Simulation summary

crystal	space group	theory	ΔEf [eV per atom]
triclinic Fe19Si12O48	P-1	r²SCAN	-2.16